First-principles data

- tetragonal N3Nb4 (I4/mmm), migration of the Ni interstitial: DFT (r2SCAN) QB(Ni, TS) from Bader charge analysis -0.58 e, m_Ni at the TS 0 Bohr magnetons, transition-state relaxation volume 14.6 Å^3, minimum Ni-N distance at the transition state 2.13 Å, minimum Ni-Nb distance at the transition state 2.17 Å